Simulation summary

Crystal, Symmetry, Method, Inverse range of the screening [Å⁻¹]
MgHgSiS4, I-4, a fit to the RPA's screening (on r2SCAN's bands), 1.21
thiogallate-type CdAl2S4, -, a fit to the RPA's screening (on r2SCAN's bands), 1.23
Li2HfS3, Immm, a fit to the RPA's screening (on r2SCAN's bands), 1.28
Na2O2, "P-62m, no. 189", a fit to the RPA's screening (on r2SCAN's bands), 1.36
MgAl2S4, "I-4, no. 82", a fit to the RPA's screening (on r2SCAN's bands), 1.22
Ca2Y2Te5, "R-3m, no. 166", a fit to the RPA's screening (on r2SCAN's bands), 1.18
PbSb2Te4, R-3m, a fit to the RPA's screening (on r2SCAN's bands), 1.14
AlSiSe3, "R-3, no. 148", a fit to the RPA's screening (on r2SCAN's bands), 1.23
Cd3BeS4, "I-42m, no. 121", a fit to the RPA's screening (on r2SCAN's bands), 1.26
γ-InSe, -, a fit to the RPA's screening (on r2SCAN's bands), 1.16
NaTl3Se4, "I422, no. 97", a fit to the RPA's screening (on r2SCAN's bands), 1.15
Cs2ZnPb, "Cmcm, no. 63", a fit to the RPA's screening (on r2SCAN's bands), 1.03